{"compound": "MnFeSiO5", "space_group": "Pnnm", "system": "neutral Va_O center", "method": "r2SCAN+U", "net moment change per monovacancy (ΔM_vac) [μB]": 0.00}
{"compound": "AcRh3Sn2", "space_group": "P6/mmm", "system": "neutral Va_Rh center", "method": "DFT-r2SCAN", "net moment change per monovacancy (ΔM_vac) [μB]": 0.00}
{"compound": "ScHf2N3", "space_group": "P63/mmc", "system": "neutral Va_N center", "method": "DFT-r2SCAN", "net moment change per monovacancy (ΔM_vac) [μB]": 0.00}
{"compound": "Ge3Te4", "space_group": "R-3m", "system": "neutral Va_Te center", "method": "r2SCAN+D4", "net moment change per monovacancy (ΔM_vac) [μB]": 0.00}
{"compound": "Zr3MoN6", "space_group": "Cmc21", "system": "neutral Va_N center", "method": "DFT-r2SCAN", "net moment change per monovacancy (ΔM_vac) [μB]": 1}
{"compound": "Pd7Ga3", "space_group": "C2/m", "system": "neutral Va_Pd center", "method": "DFT-r2SCAN", "net moment change per monovacancy (ΔM_vac) [μB]": 0.00}
{"compound": "KMo3Se3", "space_group": "P63/m", "system": "neutral Va_Se center", "method": "DFT-r2SCAN", "net moment change per monovacancy (ΔM_vac) [μB]": 0.00}
{"compound": "ScInSe2", "space_group": "R-3m", "system": "neutral Va_Se center", "method": "r2SCAN+rVV10", "net moment change per monovacancy (ΔM_vac) [μB]": 0.00}